the study of a defect in HSE06 (with r2SCAN+rVV10's lattice and size correction) gives the H interstitial (Hᵢ) in Pd1 S2 [#61] a depth of the defect donor level from the conduction band edge (HSE06 hybrid functional) of 0.46 eV, an acceptor transition level of the defect above the valence band maximum (HSE06) of 0.73 eV, a distance of the deepest charge transition level from the closer band edge, calculated with HSE06 of 0.46 eV and an E_f(H_i⁺, EF = E_VBM) from HSE06 referenced to H₂(g) of 0.97 eV. DFT (r2SCAN) predicts that the (001) face of Hf1 Lu1 N4 Ta1 [#14] has a surface energy σ of 1.85 J m⁻². DFT (r2SCAN) gives Bi1 O3 Y1 [#62] a bulk modulus B of 123 GPa. revTPSS predicts that ordered RhIn₀.₅Ga₀.₅ [#123] has an E_form of -0.63 eV per atom.